Calculated properties

DFT (PBEsol) gives orthorhombic Rb2CuBr3Cl [Amm2] (remark: not the ground state) a bulk modulus of 10 GPa.
HSE06 hybrid DFT predicts that triclinic GaPSSe3 [P1] has a bulk modulus of 21 GPa.
DFT (PBEsol) predicts that trigonal Mg3Cu2 [P-3m1] has a bulk modulus of 59 GPa.
PET-MAD-S 1.6 (machine-learned potential) gives ZrNb2 [Cmcm] a bulk modulus of 105 GPa.
r2SCAN meta-GGA gives MgLu2HfO6 [R-3] a bulk modulus of 128 GPa.
MACE-MPA-0 (machine-learned potential) gives tetragonal MoRu2Ni [P4/mmm] a bulk modulus of 288 GPa.
DFT (PBEsol) predicts that orthorhombic Nb3Ru6MnFe2 [Immm] has a bulk modulus of 242 GPa.
DFT (PBEsol) predicts that rhombohedral LiCdSeCl [R3m] has a bulk modulus of 31 GPa.